1. oxygen-vacancy–chlorine complex near the interface of o-HfO<sub>2</sub>(100) grown on a-SiO<sub>2</sub>, 0.3 Å from interface 1, on the orthorhombic HfO<sub>2</sub> side: r2SCAN (remark: one site in one model; a metastable level in HSE06; includes a wider rearrangement of the stack; the same calculation in HSE06 missed its lab check) trap energy above the o-HfO<sub>2</sub> valence band maximum, +2/+1 transition 0.12 eV, trap energy above the o-HfO<sub>2</sub> valence band maximum, +1/0 transition 4.22 eV, trap energy above the o-HfO<sub>2</sub> valence band maximum, 0/-1 transition 2.83 eV